Calculated properties

Q: What does HSE06 give for the Nb-C pair (Nb_Hf–C_O) in monoclinic hafnium(IV) oxide (charge 0, spin 1/2, on the O site with 4 Hf at a mean 2.20 Å, about C1 symmetry, nucleus: O with 3 Hf at 2.12 to 2.26 Å and 1 Nb at 2.30 Å, 2.61 Å from the atom with the most spin) (remark: this charge is never the stable one)?
A: The p-projected spin magnetization within the atom's PAW sphere is 0.022 electrons.

Task: estimate the HSE06 result for the Cu-N pair (Cu_i–N_O) in corundum (aluminum(III) oxide) (charge +1, spin 1/2, about C1 symmetry, nucleus: O with 4 Al at 1.92 to 2.09 Å and 1 Cu at 2.04 Å, 2.04 Å from the atom with the most spin, mean of 2 alike).
Answer: p-projected spin magnetization within the atom's PAW sphere 0.025 electrons